First-principles data

1. Mo2Mn5 in I4/mmm: HSE06 hybrid DFT density of states within about 0.2 eV of the Fermi level 0.577 states/eV per atom, spin polarisation near the Fermi level -5.38 %, largest spin moment on one atom 4.334 μB
2. AlIr2Sc in Fm-3m: mBEEF density of states within about 0.2 eV of the Fermi level 0.066 states/eV per atom
3. InGaPAs in I-4m2: PBEsol0 (remark: doubtful: it includes the strain energy of another functional's geometry) energy relative to the Pmm2 order 11.01 meV/atom
4. K2H2Te in C2/c: r2SCAN meta-GGA elastic Debye temperature 147.2 K
5. CIAs in Pmmn: rev-vdW-DF2 mean electron effective mass 0.68 m_e
6. LaMg4Ge3 in P4/mmm: r2SCAN+SOC volume 22.0 Å³/atom
7. MgSn3Zn2O6 in Cmm2: rev-vdW-DF2 mean electron effective mass 0.67 m_e
8. ZnMgSSe in Pm, biaxial ε_∥ = +1.6%, (001) plane: DFT-LDA volume 22.1 Å³/atom